Relaxed structures from a DFT study of the reaction Sc(MeCp)3* → Sc(MeCp)2* + (MeCp)* on Al/Sc-terminated Al3Sc(111) precovered with 2.0 (MeCp) per nm²

They can include metastable forms and reference structures, such as a clean host or a free molecule. Learned potentials proposed many of the starting structures, and made any amorphous part.

A slab (Al84C24H28Sc28), relaxed in rev-vdW-DF2 with the first 56 atoms held:
164
Lattice="15.3199 0 0 -7.66 13.2674 0 0 0 30" pbc="T T F"
Sc 0 0 6
Al 7.66 0 6
Al 2.736 0.948 6
Al 10.396 0.948 6
Sc 5.471 1.895 6
Al 13.131 1.895 6
Al 0.547 2.843 6
Al 8.207 2.843 6
Al 3.283 3.791 6
Sc 10.943 3.791 6
Al -1.641 4.738 6
Al 6.019 4.738 6
Sc 1.094 5.686 6
Al 8.754 5.686 6
Al -3.83 6.634 6
Al 3.83 6.634 6
Al -1.094 7.581 6
Sc 6.566 7.581 6
Al 1.641 8.529 6
Al 9.301 8.529 6
Sc -3.283 9.477 6
Al 4.377 9.477 6
Al -0.547 10.424 6
Al 7.113 10.424 6
Al -5.471 11.372 6
Sc 2.189 11.372 6
Al -2.736 12.32 6
Al 4.924 12.32 6
Al 6.019 0.316 8.364
Al 13.678 0.316 8.364
Al 1.094 1.264 8.364
Sc 8.754 1.264 8.364
Al 3.83 2.211 8.364
Al 11.49 2.211 8.364
Sc -1.094 3.159 8.364
Al 6.566 3.159 8.364
Al 1.641 4.107 8.364
Al 9.301 4.107 8.364
Sc 4.377 5.054 8.364
Al 12.037 5.054 8.364
Al -0.547 6.002 8.364
Al 7.113 6.002 8.364
Al 2.189 6.95 8.364
Sc 9.848 6.95 8.364
Al -2.736 7.897 8.364
Al 4.924 7.897 8.364
Sc 0 8.845 8.364
Al 7.66 8.845 8.364
Al -4.924 9.793 8.364
Al 2.736 9.793 8.364
Al -2.189 10.74 8.364
Sc 5.471 10.74 8.364
Al 0.547 11.688 8.364
Al 8.207 11.688 8.364
Sc -4.377 12.636 8.364
Al 3.283 12.636 8.364
Al 4.36 0.586 10.75
Sc 12.041 0.644 10.736
Sc 2.198 2.517 10.715
Al 9.819 2.513 10.748
Sc 7.656 4.42 10.738
Al 10.371 5.381 10.728
Sc -2.201 6.326 10.716
Al 5.46 6.287 10.747
Sc 3.286 8.214 10.721
Al 6.011 9.2 10.748
Sc 8.75 10.107 10.714
Sc -1.092 12.011 10.694
Al -0.534 1.587 10.848
Al 7.159 1.579 10.755
Al 4.919 3.511 10.758
Al 12.643 3.478 10.766
Al 0.014 4.446 10.828
Al 2.72 5.369 10.844
Al 0.56 7.242 10.792
Al 8.241 7.25 10.754
Al -4.372 8.236 10.831
Al -1.646 9.172 10.832
Al 1.098 10.136 10.809
Al -3.819 11.042 10.829
Al 3.823 11.062 10.814
Al 6.603 12.025 10.795
Al -6.017 12.945 10.83
Al 1.651 12.942 10.815
Sc 5.491 1.892 13.032
Sc 10.927 3.799 13.034
Sc 6.576 7.564 13.042
Al 1.573 8.58 13.045
Al 5.014 12.263 13.018
Al 7.647 0.063 13.126
Al 2.834 0.906 13.1
Al 10.339 1.052 13.133
Al 0.51 2.929 13.107
Al 3.367 3.769 13.147
Al 11.38 6.548 13.07
Al 3.944 6.602 13.112
Al -1.008 7.598 13.055
Al 9.23 8.473 13.138
Al 4.467 9.451 13.12
Al -0.537 10.406 13.115
Al -5.398 11.386 13.117
Al 13.113 1.988 13.162
Al -1.653 4.728 13.194
Al 7.077 10.388 13.168
Al -2.735 12.334 13.195
Al 8.205 2.84 13.288
Al 6.017 4.728 13.293
Al 8.746 5.683 13.277
Sc 0.053 0.046 13.614
Sc -3.3 9.39 13.644
Sc 2.242 11.412 13.562
Sc 1.155 5.729 13.732
H -2.025 7.098 15.528
H 10.612 7.133 15.584
C -4.058 8.004 15.632
C -2.637 7.99 15.618
C 3.652 11.76 15.627
H 4.707 11.995 15.636
H 2.72 2.181 15.699
H 2.68 7.778 15.698
C 3.107 10.452 15.722
C 2.583 12.691 15.748
C 14.2 0.37 15.806
H 10.339 0.505 15.841
C -0.076 1.333 15.819
H 3.606 5.251 15.778
C 2.561 5.551 15.81
C 2.07 6.882 15.765
H 3.692 9.537 15.79
H 13.141 0.609 15.866
C 1.173 0.655 15.9
H -0.229 2.406 15.884
H -1.749 4.684 15.945
C -4.474 9.329 15.939
C -2.187 9.304 15.931
C 1.704 10.581 15.901
H 6.63 11.39 15.94
H -0.785 12.047 15.884
C 1.374 11.964 15.936
C 7.138 12.348 15.857
C -6.776 12.528 15.891
C 0.667 6.837 15.995
H -6.042 11.736 15.995
H 7.662 0.351 16.127
H 3.32 0.574 16.097
C 1.453 4.697 16.054
H 0.02 7.702 16.112
H -5.505 9.633 16.111
H -1.155 9.612 16.082
H 1.015 9.762 16.09
H -2.999 12.279 16.063
H 1.508 3.632 16.241
C 0.281 5.487 16.204
C -3.32 10.126 16.167
C 2.491 1.269 16.269
C 0.066 12.547 16.366
C -1.037 4.991 16.732
C -3.292 11.492 16.778
H -4.275 11.758 17.188
H 2.491 1.535 17.342
H -1.531 5.766 17.334
H -0.879 4.118 17.382
H -0.055 12.439 17.459
H -2.57 11.521 17.608
